Simulation summary

derived from the study of a defect (r2SCAN, against HSE06's band edges), and from the study of self-trapping (r2SCAN, with the carrier's self-interaction removed) predicts that Y2MoO6 [C2/c] has an energy to replace an electron hole with H⁺ of -1.07 eV.

derived from the study of a defect (r2SCAN, against HSE06's band edges), and from the study of self-trapping (r2SCAN, with the carrier's self-interaction removed) predicts that H_{i} in strontium orthoborate [#58] has an energy to replace an electron hole with H⁺ of -0.59 eV.

derived from the study of a defect (r2SCAN, against HSE06's band edges), and from the study of self-trapping (r2SCAN, with the carrier's self-interaction removed) gives interstitial H in Y2O2(O2) [C2/m] an energy to replace an electron hole with H⁺ of -0.43 eV.

derived from the study of a defect (r2SCAN, against HSE06's band edges), and from the study of self-trapping (r2SCAN, with the carrier's self-interaction removed) gives H_{i} in YPS [#11] an energy to replace an electron hole with H⁺ of -1.08 eV.

derived from the study of a defect (r2SCAN, against HSE06's band edges), and from the study of self-trapping (r2SCAN, with the carrier's self-interaction removed) gives H_{i} in phenacite-type lithium orthomolybdate an energy to replace an electron hole with H⁺ of -1.61 eV.

derived from the study of a defect (r2SCAN, against HSE06's band edges), and from the study of self-trapping (r2SCAN, with the carrier's self-interaction removed) gives H_{i} in BiO5PbV [#12] an energy to replace an electron hole with H⁺ of -1.16 eV.